Computed values

Task: estimate the rMS-RPBEl result for Ir2PtNi [I-4m2] (-0.75% biaxial strain in the (001) plane).
Answer: density of states within about 0.2 eV of the Fermi energy 1.108 states/eV per atom, ⟨vF⟩ 3.542 10⁵ m/s, strain energy per atom 2.388 meV atom⁻¹ and avg. in-plane stress (+ = tension) -4.033 GPa

Task: estimate the MS-B86bl result for RuCoNiAl₃ [P4mm, tetragonal] (+1% biaxial strain in the (001) plane).
Answer: V/N 12.4 Å3/atom

Q: What does rVV10 give for SnSc4S7 [P-3m1]?
A: The theoretical energy gap is 0.97 eV.

Q: What does HSE06 give for ScPd₅Sb [P4/mmm, tetragonal]?
A: The theoretical energy gap is 0.00 eV.